Simulation summary

Calculations on the titanium–fluorine complex (Ti_Si–F_i) in 4H-carborundum (4H polytype, charge 0, spin 1/2, on the quasi-cubic site of Si, about Cs symmetry, nucleus: C with 4 Si at 1.88 to 1.90 Å, 5.05 Å from the atom with the most spin) with r2SCAN on HSE06 geometries (remark: this charge is never the stable one; in a test radical the isotropic part was over 25% off the all-electron value) yield an A_iso(¹³C) of 16.4 MHz and an anisotropic ¹³C HFC A_aniso (A∥ = A_iso + 2A_aniso) of 1.02 MHz.

Calculations on B on C's site next to B on C's site in C [Fd-3m] (charge -1, spin 1/2, about D3d symmetry, nucleus: C with 4 C at 1.54 to 1.55 Å, 2.85 Å from the atom with the most spin, mean of 6 alike) with DD-PBE0 on HSE06 geometries yield an A_iso(¹³C) of -1.85 MHz, an anisotropic ¹³C HFC A_aniso (A∥ = A_iso + 2A_aniso) of 0.33 MHz and a net unpaired spin inside the atomic Voronoi polyhedron of -0.001 electrons.